{"compound": "Li2Sc3AsS4", "space_group": "R-3m", "method": "r2SCAN meta-GGA", "density [g/cm³]": 3.12, "energy above competing phases [meV/atom]": 40, "cohesive energy [eV/atom]": 4.89}
{"compound": "Bi2IrSe5", "space_group": "P21/m", "method": "r2SCAN+rVV10", "density [g/cm³]": 8.16, "energy above competing phases [meV/atom]": 37, "cohesive energy [eV/atom]": 3.67}
{"compound": "monoclinic Cu3AlAs2", "space_group": "Cm", "system": "spin polarisation off", "method": "r2SCAN+rVV10", "density [g/cm³]": 6.11, "cohesive energy [eV/atom]": 3.86, "states at Fermi level [per eV per atom]": 0.279}
{"compound": "triclinic InCr2BS6", "space_group": "P-1", "method": "r2SCAN+rVV10", "density [g/cm³]": 3.70, "energy above competing phases [meV/atom]": 59, "cohesive energy [eV/atom]": 4.27}